clean copper (111) surface, ordered monolayer of the thiol C10H5F17S (R-SH → RS* + ½ H2, R = 1H,1H,2H,2H-perfluorodecyl)
functional: r2SCAN+rVV10 on rev-vdW-DF2 geometries
remark: not checked against measurements; without the metal adatoms that real thiolates bind; a small difference, which magnifies errors
reaction energy per additional molecule as coverage goes from 2.60 to 3.04 nm⁻² (negative if favourable): -4.1 eV
reaction energy per additional molecule as coverage goes from 3.04 to 3.64 nm⁻² (negative if favourable): -1.8 eV

bare α-Al2O3(0001) slab, ordered monolayer of the alcohol C10H5F17O (R-OH → RO* + H*, R = 1H,1H,2H,2H-perfluorodecyl, H* on a surface anion)
functional: r2SCAN+rVV10 on rev-vdW-DF2 geometries
remark: not checked against measurements; a small difference, which magnifies errors
reaction energy per additional molecule as coverage goes from 2.56 to 3.41 nm⁻² (negative if favourable): -2.5 eV

α-cristobalite SiO2(101) at a coverage of 4.9 Cl nm⁻², inhibitor layer of aniline (bound by aniline + Cl* → C6H6N* + HCl), simulation cell cross-section 1.63 nm²
functional: HSE06-D3(BJ)//r2SCAN+rVV10
remark: r2SCAN+rVV10 missed its lab check on layers' densities and losses; this layer may not form
reaction energy per added molecule from 3.7 to 4.3 per nm²: -0.13 eV
reaction energy per added molecule from 4.3 to 4.9 per nm²: -0.17 eV

pristine W(110), inhibitor layer of octylphosphonic acid (bound by OctPO3H2 → PC8H18O3* + ½ H2), simulation cell cross-section 1.48 nm²
functional: r2SCAN+rVV10
remark: this method missed its lab check on layers' densities and losses
reaction energy per added molecule from 4 to 4.7 per nm²: -2.69 eV

adsorbate-free TiN(100), ordered monolayer of the thiol C12H26S (R-SH → RS* + ½ H2, R = dodecyl)
functional: BEEF-vdW on rev-vdW-DF2 geometries
remark: not checked against measurements; a small difference, which magnifies errors
reaction energy per additional molecule as coverage goes from 3.20 to 3.74 nm⁻² (negative if favourable): 0.1 eV
reaction energy per additional molecule as coverage goes from 3.74 to 4.48 nm⁻² (negative if favourable): -2.9 eV

clean molybdenum (110) surface, ordered monolayer of the carboxylic acid C13H23F3O2 (R-COOH → RCOO* + ½ H2, R = 12,12,12-trifluorododecyl)
functional: r2SCAN+rVV10 on rev-vdW-DF2 geometries
remark: not checked against measurements; a small difference, which magnifies errors; at one density or more, a carboxylate has bent over, and binds through its carbon too
reaction energy per additional molecule as coverage goes from 3.58 to 4.09 nm⁻² (negative if favourable): -2.7 eV
reaction energy per additional molecule as coverage goes from 4.09 to 4.77 nm⁻² (negative if favourable): -3.4 eV

Cu2O(100) with 5.6 bridging OH per nm² (a model of copper's native oxide), inhibitor layer of acetic acid (bound by AcOH + OH* → C2H3O2* + H2O), 1.43 nm² cell
functional: HSE06-D3(BJ)//r2SCAN+rVV10
remark: r2SCAN+rVV10 missed its lab check on layers' densities and losses
reaction energy per added molecule from 0 to 0.7 per nm²: -0.31 eV
reaction energy per added molecule from 0.7 to 1.4 per nm²: 0.52 eV
reaction energy per added molecule from 1.4 to 2.1 per nm²: -0.97 eV
reaction energy per added molecule from 2.1 to 2.8 per nm²: 0.16 eV
reaction energy per added molecule from 2.8 to 3.5 per nm²: -0.38 eV
reaction energy per added molecule from 3.5 to 4.2 per nm²: -0.53 eV

a-WO3 with 4.1 OH/nm² (W native oxide model), inhibitor layer of butylphosphonic acid (bound by BuPO3H2 + OH* → PC4H10O3* + H2O), simulation cell cross-section 1.46 nm²
functional: rev-vdW-DF2//r2SCAN+rVV10
remark: r2SCAN+rVV10 missed its lab check on layers' densities and losses; one patch of a glass that a learned potential made
reaction energy per added molecule from 0 to 0.7 per nm²: -1.11 eV

bare Au(111), ordered monolayer of the phosphonic acid C12H27O3P (R-PO(OH)2 → RPO3* + H2, R = dodecyl)
functional: r2SCAN+rVV10 on rev-vdW-DF2 geometries
remark: not checked against measurements; without the herringbone reconstruction; a small difference, which magnifies errors
reaction energy per additional molecule as coverage goes from 3.43 to 3.92 nm⁻² (negative if favourable): -0.1 eV
reaction energy per additional molecule as coverage goes from 3.92 to 4.58 nm⁻² (negative if favourable): 0.5 eV

OH-terminated amorphous TiO2 (4.1 OH nm⁻²), inhibitor layer of butylphosphonic acid (bound by BuPO3H2 + OH* → PC4H10O3* + H2O), simulation cell cross-section 1.46 nm²
functional: rev-vdW-DF2//r2SCAN+rVV10
remark: r2SCAN+rVV10 missed its lab check on layers' densities and losses; one patch of a glass that a learned potential made
reaction energy per added molecule from 0 to 0.7 per nm²: -1.34 eV
reaction energy per added molecule from 0.7 to 1.4 per nm²: -1.15 eV
reaction energy per added molecule from 1.4 to 2 per nm²: -0.98 eV
reaction energy per added molecule from 2 to 2.7 per nm²: -1.40 eV
reaction energy per added molecule from 2.7 to 3.4 per nm²: -0.88 eV
reaction energy per added molecule from 3.4 to 4.1 per nm²: 0.14 eV

pristine Ru(0001), inhibitor layer of benzotriazole (bound by benzotriazole → C6H5N3*), simulation cell cross-section 1.57 nm²
functional: rev-vdW-DF2//r2SCAN+rVV10
remark: r2SCAN+rVV10 missed its lab check on layers' densities and losses
reaction energy per added molecule from 0 to 0.6 per nm²: -4.21 eV
reaction energy per added molecule from 0.6 to 1.3 per nm²: -3.80 eV
reaction energy per added molecule from 1.3 to 1.9 per nm²: -3.04 eV
reaction energy per added molecule from 1.9 to 2.5 per nm²: -2.10 eV

OH-terminated amorphous HfO2 (6.7 OH nm⁻²), inhibitor layer of hexamethyldisilazane (bound by SiMe3(NHSiMe3) + H* → SiC3H9* + SiC3H11N), simulation cell cross-section 1.19 nm²
functional: optB88-vdW//r2SCAN+rVV10
remark: r2SCAN+rVV10 missed its lab check on layers' densities and losses; one patch of a glass that a learned potential made; this layer may not form
reaction energy per added molecule from 0 to 0.8 per nm²: -0.84 eV
reaction energy per added molecule from 0.8 to 1.7 per nm²: -0.94 eV
reaction energy per added molecule from 1.7 to 2.5 per nm²: -0.63 eV
reaction energy per added molecule from 2.5 to 3.3 per nm²: -0.43 eV

amorphous Si3N4 with 4.3 NH2 and 4.3 NH per nm², inhibitor layer of 1,2,4-triazole (bound by triazole + NH2* → C2H2N3* + NH3), 1.16 nm² cell
functional: HSE06-D3(BJ)//r2SCAN+rVV10
remark: r2SCAN+rVV10 missed its lab check on layers' densities and losses; one patch of a glass that a learned potential made; the slab has a lower form; this layer may not form
reaction energy per added molecule from 0 to 0.9 per nm²: -0.56 eV
reaction energy per added molecule from 0.9 to 1.7 per nm²: -0.41 eV
reaction energy per added molecule from 1.7 to 2.6 per nm²: -0.12 eV
reaction energy per added molecule from 2.6 to 3.4 per nm²: 0.02 eV
reaction energy per added molecule from 3.4 to 4.3 per nm²: 0.18 eV

clean cobalt (0001) surface, ordered monolayer of the phosphonic acid C11H25O4P (R-PO(OH)2 → RPO3H* + ½ H2, R = 11-hydroxyundecyl)
functional: BEEF-vdW on rev-vdW-DF2 geometries
remark: not checked against measurements; a small difference, which magnifies errors
reaction energy per additional molecule as coverage goes from 3.17 to 3.81 nm⁻² (negative if favourable): -0.8 eV
reaction energy per additional molecule as coverage goes from 3.81 to 4.76 nm⁻² (negative if favourable): -3.2 eV